Simulation summary

## AgZrZnSn in Pmmm
HSEsol results
calculated band gap: 0.00 eV

## YHfNi4Ga2 in P-6m2
r²SCAN results
phonon-limited resistivity at 300 K: 23.4 μΩ cm